| crystal | space group | functional | result |
|---|---|---|---|
| Be2SiO4 | R-3 | r2SCAN0 | high-frequency dielectric constant 2.63 |
| Ca<sub>2</sub>CuO<sub>3</sub> | Immm | optB86b-vdW | stiffness matrix element C33 272 GPa; stiffness matrix element C44 104 GPa; stiffness matrix element C66 40.3 GPa |